Simulation summary

* TiZnAgCsS₄ (space group P2, monoclinic): HSEsol theoretical least direct gap 2.92 eV, theoretical band gap with spin-orbit coupling 2.92 eV, density 3.39 g/cm³, energy above competing phases 42 meV/atom
* Ir₂RhNi₂ (space group C2/m, monoclinic): r2SCAN+rVV10 density 15.96 g/cm³, energy above competing phases 33 meV/atom, cohesive energy 6.15 eV/atom, states at Fermi level 1.12 per eV per atom